Computed values

DFT (LDA) run on Hf₆GaBi₂ [P6̄2m], (101̄0) surface, slab thickness = 6.6 Å (remark: doubtful: it includes the strain energy of another functional's geometry) finished: surface energy σ = 1.54 J/m²
N12 run on ScGa₂N₃ [Cmc2₁], (010) surface, slab thickness = 8.6 Å (remark: doubtful: it includes the strain energy of another functional's geometry) finished: surface energy σ = 1.47 J/m²
HSE03 run on Co₂Pt [Pnma], (100) surface, slab thickness = 5.1 Å (remark: doubtful: it includes the strain energy of another functional's geometry) finished: surface energy σ = 1.91 J/m²
DFT-HSE06 run on LaScPd₂Ga₂ [P3̄m1], (101̄0) surface, slab thickness = 3.8 Å (remark: doubtful: it includes the strain energy of another functional's geometry) finished: surface energy σ = 1.49 J/m²
DFT-HSE06 run on Ta4Nb3 [R-3m], (0001) surface, 19.8 Å film (remark: doubtful: it includes the strain energy of another functional's geometry) finished: surface energy σ = 2.86 J/m²
DFT (LDA) run on Sc₆CN₂ [C2/m], (100) surface, slab thickness = 6.9 Å (remark: doubtful: it includes the strain energy of another functional's geometry) finished: surface energy σ = 1.45 J/m²
DFT-r2SCAN run on Rb₂TeSe₂ [Cmc2₁], (110) surface, slab thickness = 12.7 Å finished: surface energy σ = 0.20 J/m²
optPBE-vdW run on K₂LiInAs₂ [Cmce], (110) surface, slab thickness = 4.9 Å (remark: doubtful: it includes the strain energy of another functional's geometry) finished: surface energy σ = 0.54 J/m²